Simulation summary

Formula	Symmetry	Theory	Result
Cd3ZnTe4 (cadmium zinc telluride)	#215	HSEsol	E_f -0.55 eV/atom
Y-Co compound Y5Co3	#63	DFT (r2SCAN)	B0 49 GPa
Al9O14 (aluminum oxide)	#12	DFT (r2SCAN)	V/N 9.7 Å³/atom
Sc4VC4Br	#166	DFT (r2SCAN)	E_f -0.78 eV/atom
Ca3Ag2	R-3	BEEF-vdW	theoretical density 3.62 g/cm³; N(EF) 0.68 per eV per atom
Mg2PdO4 (magnesium palladium oxide)	#91	r2SCAN+rVV10	V/N 10.8 Å³/atom
Pb2Bi2O4Te	I4/mmm	r2SCAN+rVV10	magnetic moment 0.00 μB per atom
InSb2Se	P-1	r2SCAN+rVV10	E_f -0.26 eV/atom